crystal	space group	system	functional	change in harmonic vibrational frequency on ¹⁵N labelling of the ¹⁴N atom of the defect [cm⁻¹]	harmonic frequency shift on substituting ³⁰Si for ²⁸Si at a neighboring site 1.73 Å from the defect N atom [cm⁻¹]
diamond cubic silicon	Fd-3m	As_Si–N_i complex, charge 0, Cs symmetry, local vibrational mode: the 2nd highest of 3	DFT-r2SCAN	-11.3	-6.9